Simulation summary

## SrGeF6 (strontium hexafluorogermanate) [#148]
LDA results
remark: doubtful: it relaxed to a cell whose proportions differ from the given one's by over 8%
effective mass of electrons: 0.65 m_0

## RhCu4Ag4 [#139]
rev-vdW-DF2 results
N(E) within ~0.2 eV of EF: 0.371 states/eV per atom

## CaMg6Lu [P-6m2]
HSE06 results
calculated band gap Eg: 0.0 eV

## ordered Hf0.75Ti0.25S2, 2D sheet
r²SCAN results
mean nearest-neighbour distance: 2.497 Å
thickness between the outermost atoms: 2.924 Å
cell parameter a: 3.601 Å
b: 12.45 Å
average nearest-neighbor distance at the 3-coordinate S site: 2.518 Å